DFT results

According to r2SCAN, Al-terminated θ-CuAl2(110) with a flat, clean surface ((Cu) subsurface layer 0.77 Å below the top layer as cut, p(1×1) cell) has a relaxation of the surface layer spacing d12 (positive if it expands) of -36.1 %. According to HSE06-D3//r2SCAN+rVV10, ZrCl4/Si(100)-p(2×2), clean surface with buckled dimers (coverage 0.85 per nm², reacted: split into ZrCl2 (on Si) and 2 × Cl (on Si), 2 Zr-Cl bonds opened) (remark: the same calculation in r2SCAN+rVV10 missed its lab check; other products may be lower) has an energy change on reactive adsorption of the gas-phase molecule (negative if exothermic) of -2.81 eV. According to ωB97M-V/SMD//B3LYP-D4, the aqueous cleavage of the Si-N bond of Si(NH2)2F-N(SiH3)2 (a cluster model of silicon nitride) by water (helped by H3PO4) (3 further explicit waters, etchant at 1 mol/L, associative path) (remark: this method missed its lab check; the change with temperature is unreliable; ωB97M-V's Si-N barriers are far below those from measured etch rates) has a ΔG‡(80 °C, largest rise from reactants or any earlier minimum) of 37.1 kJ mol⁻¹, a per-bond log10 TST rate (rate in s⁻¹) for 1 M etchant at T = 80 °C of 7.4, a ΔG‡(160 °C, largest rise from reactants or any earlier minimum) of 53.2 kJ mol⁻¹ and a per-bond log10 TST rate (rate in s⁻¹) for 1 M etchant at T = 160 °C of 6.5. According to optB88-vdW//r2SCAN+rVV10, the reaction C2H3O2* → CH3* + CO2 at a full inhibitor layer of acetic acid (bound by AcOH → C2H3O2* + ½ H2; 6.8 per nm²) on bare Co(0001) (1.47 nm² cell) (remark: r2SCAN+rVV10 missed its lab check on layers' densities and losses; other bonds change too) has an activation energy barrier of 2.32 eV, a reaction energy ΔE, products in the adsorbed state of 1.62 eV, an energy of reaction to the separated products of 1.40 eV and a product desorption energy of -0.22 eV. At the HSE06 level, an O vacancy near the interface of the (001) face of monoclinic HfO2 on amorphous SiO2 (at a depth of 0.6 Å in amorphous SiO2 from interface 1, with 1 Hf and 1 Si nearest neighbors) (remark: one site in one model; this method missed its lab check; includes rebonding) shows a mass-weighted distortion ΔQ (+2/0) of 12.5 amu^½ Å. According to ωB97M-V/SMD//B3LYP-D4, the cleavage of the Ge–Si bond by aqueous OH⁻ in the Ge(SiH3)2(OH)-SiH3 cluster model of SiGe (adduct-free direct pathway, 1 M etchant, 3 added explicit waters) (remark: this method missed its lab check; no saddle was found, so a constrained structure stands in for it) has an electronic energy of the first transition state relative to the separated reactants (Ge-O forms, Ge-Si breaks and H transfer) of 21.3 kJ/mol. According to B3LYP-D4/C-PCM, the aqueous cleavage of the Si-O bond of Si(CH3)2-O in the ring Si(CH3)2O(SiH2O)2 (a cluster model of a low-k organosilicate) by F⁻ (3 added explicit waters, c(etchant) = 1 mol/L, along the associative path) (remark: this method missed its lab check) has a free energy rise between the two structures that determine the ωB97M-V barrier (25 °C) of 78.8 kJ mol⁻¹. According to PBEsol, Ti segregated at the fcc Al Σ5 (310)[001] symmetric tilt GB (solute coverage 0.99 atoms/nm²) (remark: the same calculation in r2SCAN missed its lab check; the solute's site lies off the boundary plane) has an energy change on moving the solute from its most stable bulk Al site to the most stable segregation site (negative if bound) of 0.06 eV. According to scalar-relativistic r2SCAN, an isolated pair of neutral Mo and Au atoms (lowest electronic state found, spin-unrestricted) has a number of spin-up minus spin-down electrons with the atoms 1.4 Å apart of 3, a number of spin-up minus spin-down electrons with the atoms 1.5 Å apart of 5, a number of spin-up minus spin-down electrons with the atoms 1.6 Å apart of 5, a number of spin-up minus spin-down electrons with the atoms 1.8 Å apart of 5, a number of spin-up minus spin-down electrons with the atoms 2 Å apart of 5 and a number of spin-up minus spin-down electrons with the atoms 2.2 Å apart of 5. At the r2SCAN+rVV10 level, MoS2 (molybdenum disulphide) (space group P63/mmc) (2H, uniaxial tensile stress along [2-1-10]) shows an elastic strain energy per atom under a tensile strain of 15% of 175.8 meV/atom. According to RPBE//rev-vdW-DF2, the reaction Sc(MeCp)3* + H* → Sc(MeCp)2* + MeCpH* on Al/Sc-terminated Al3Sc(111) (MeCpH: 1-methylcyclopentadiene) (remark: the saddle is only one stage's, and another may be higher; DFT didn't follow the whole path) has an activation barrier from reactants adsorbed at infinite separation of 1.44 eV. At the PBE0-D3(BJ) on r2SCAN+rVV10 geometries level, the reaction Si-CH3 + HBr → Si-Br + CH4 of one molecule with one Si-CH3 bond in amorphous organosilicate dielectric (SiCOH) averaging 0.67 methyl groups per silicon atom (simulated as Si27C18O45H54) (site selected as typical, Si–C distance 1.85 Å, first shell of 3 O and 1 C for the attacked Si, 3 H and 1 Si for the leaving C, Si–C–neighbor angles 108°, 112°, 113°) (remark: barely checked against measurements; the glass is a bond-switching model; probably about 0.2 eV too low, to judge by coupled cluster on molecules; a higher saddle may lie on the way) shows a ΔE‡ (relative to the separated gas molecule and glass) of 1.45 eV and an energy barrier relative to the most stable pre-reaction complex at the bond of 1.80 eV.